Calculated properties

| Crystal | Symmetry | Method | Result |
|---|---|---|---|
| C14H12ClN5 | P-1 | r2SCAN with spin–orbit coupling | spin-orbit-induced spin splitting in the valence band 0.00 meV; valence-band spin-splitting constant 0.00 eV Å; conduction band spin-splitting energy 0.00 meV; CB spin-splitting coefficient α 0.00 eV Å |
| VCdSbO6 | P-31c, no. 163 | r2SCAN with spin–orbit coupling | spin-orbit-induced spin splitting in the valence band 0.00 meV; valence-band spin-splitting constant 0.00 eV Å; conduction band spin-splitting energy 0.00 meV; CB spin-splitting coefficient α 0.00 eV Å |
| GaZnAsS | R3m, no. 160 | r2SCAN with spin–orbit coupling | spin-orbit-induced spin splitting in the valence band 0.00 meV; conduction band spin-splitting energy 0.00 meV |
| CaSr2Cl6 | P4_2/mnm, no. 136 | r2SCAN with spin–orbit coupling | spin-orbit-induced spin splitting in the valence band 0.00 meV; valence-band spin-splitting constant 0.00 eV Å; conduction band spin-splitting energy 0.00 meV; CB spin-splitting coefficient α 0.00 eV Å |
| Sr2YAgSe4 | P2/m | r2SCAN with spin–orbit coupling | spin-orbit-induced spin splitting in the valence band 0.00 meV; valence-band spin-splitting constant 0.00 eV Å; conduction band spin-splitting energy 0.00 meV; CB spin-splitting coefficient α 0.00 eV Å |
| BiBa6As2P | P2_1/c, no. 14 | r2SCAN with spin–orbit coupling | spin-orbit-induced spin splitting in the valence band 0.00 meV; valence-band spin-splitting constant 0.00 eV Å; conduction band spin-splitting energy 0.00 meV; CB spin-splitting coefficient α 0.00 eV Å |
| HgAg2Na2Cl6 | C2/m, no. 12 | r2SCAN with spin–orbit coupling | spin-orbit-induced spin splitting in the valence band 0.00 meV; valence-band spin-splitting constant 0.00 eV Å; conduction band spin-splitting energy 0.00 meV; CB spin-splitting coefficient α 0.00 eV Å |
| Mg2AgTlS4 | I-42m, no. 121 | r2SCAN with spin–orbit coupling | spin-orbit-induced spin splitting in the valence band 0.00 meV; valence-band spin-splitting constant 0.11 eV Å; conduction band spin-splitting energy 0.00 meV; CB spin-splitting coefficient α 0.07 eV Å |
| C8H6CaO5 | P2_1/c, no. 14 | r2SCAN with spin–orbit coupling | spin-orbit-induced spin splitting in the valence band 0.00 meV; valence-band spin-splitting constant 0.00 eV Å; conduction band spin-splitting energy 0.00 meV; CB spin-splitting coefficient α 0.00 eV Å |
| C7H9FO2 | C2/c, no. 15 | r2SCAN with spin–orbit coupling | spin-orbit-induced spin splitting in the valence band 0.00 meV; valence-band spin-splitting constant 0.00 eV Å; conduction band spin-splitting energy 0.00 meV; CB spin-splitting coefficient α 0.00 eV Å |
| KCu3Te2 | C2/m | r2SCAN with spin–orbit coupling | spin-orbit-induced spin splitting in the valence band 0.00 meV; valence-band spin-splitting constant 0.00 eV Å; conduction band spin-splitting energy 0.00 meV; CB spin-splitting coefficient α 0.00 eV Å |
| MgTaVO6 | P42nm | r2SCAN with spin–orbit coupling | spin-orbit-induced spin splitting in the valence band 0.00 meV; conduction band spin-splitting energy 18 meV |
| URb2O2F4 | C2/m, no. 12 | r2SCAN with spin–orbit coupling | spin-orbit-induced spin splitting in the valence band 0.00 meV; valence-band spin-splitting constant 0.00 eV Å; conduction band spin-splitting energy 0.00 meV; CB spin-splitting coefficient α 0.00 eV Å |
| NpRb5S6 | C2/m, no. 12 | r2SCAN with spin–orbit coupling | spin-orbit-induced spin splitting in the valence band 0.00 meV; valence-band spin-splitting constant 0.00 eV Å; conduction band spin-splitting energy 0.00 meV; CB spin-splitting coefficient α 0.00 eV Å |
| MgCs2F4 | I4/mmm, no. 139 | r2SCAN with spin–orbit coupling | spin-orbit-induced spin splitting in the valence band 0.00 meV; valence-band spin-splitting constant 0.00 eV Å; conduction band spin-splitting energy 0.00 meV; CB spin-splitting coefficient α 0.00 eV Å |
| Mg3SrCl8 | R-3m, no. 166 | r2SCAN with spin–orbit coupling | spin-orbit-induced spin splitting in the valence band 0.00 meV; valence-band spin-splitting constant 0.00 eV Å; conduction band spin-splitting energy 0.00 meV; CB spin-splitting coefficient α 0.00 eV Å |
| RbFr2SbBr6 | Fm-3m, no. 225 | r2SCAN with spin–orbit coupling | spin-orbit-induced spin splitting in the valence band 0.00 meV; valence-band spin-splitting constant 0.00 eV Å; conduction band spin-splitting energy 0.00 meV; CB spin-splitting coefficient α 0.00 eV Å |
| TaVCo2Sn2 | Pm | r2SCAN with spin–orbit coupling | spin-orbit-induced spin splitting in the valence band 0.00 meV; valence-band spin-splitting constant 0.05 eV Å; conduction band spin-splitting energy 0.00 meV |
| digallium pentatelluride (Ga2Te5) | Cc, no. 9 | r2SCAN with spin–orbit coupling | spin-orbit-induced spin splitting in the valence band 100 meV; valence-band spin-splitting constant 1.4 eV Å; conduction band spin-splitting energy 7 meV; CB spin-splitting coefficient α 0.22 eV Å |
| Sr2InF7 | P21/c | r2SCAN with spin–orbit coupling | spin-orbit-induced spin splitting in the valence band 0.00 meV; valence-band spin-splitting constant 0.00 eV Å; conduction band spin-splitting energy 0.00 meV; CB spin-splitting coefficient α 0.00 eV Å |
| TiSiO4 | F-43m | r2SCAN with spin–orbit coupling | spin-orbit-induced spin splitting in the valence band 0.00 meV; conduction band spin-splitting energy 0.00 meV |
| K2CdCl3F | Immm | r2SCAN with spin–orbit coupling | spin-orbit-induced spin splitting in the valence band 0.00 meV; valence-band spin-splitting constant 0.00 eV Å; conduction band spin-splitting energy 0.00 meV; CB spin-splitting coefficient α 0.00 eV Å |
| Ag2AsOF5 | Imm2, no. 44 | r2SCAN with spin–orbit coupling | spin-orbit-induced spin splitting in the valence band 37 meV; conduction band spin-splitting energy 0.00 meV |
| KBBF (KBe2(BO3)F2) | R-3c, no. 167 | r2SCAN with spin–orbit coupling | spin-orbit-induced spin splitting in the valence band 0.00 meV; valence-band spin-splitting constant 0.00 eV Å; conduction band spin-splitting energy 0.00 meV; CB spin-splitting coefficient α 0.00 eV Å |